Simulation summary

## cubic iridium in Fm3̄m, #225, random distribution of Ru on the Ir sublattice, c = 12.0/100 per lattice site
LDA on PBEsol geometries results
density of states at the Fermi level: 0.88 states/(eV atom)

## cubic copper in Fm3̄m, #225, random distribution of Ti on the Cu sublattice, c = 5.8/100 per lattice site
DFT (PBEsol) results
density of states at the Fermi level: 0.43 states/(eV atom)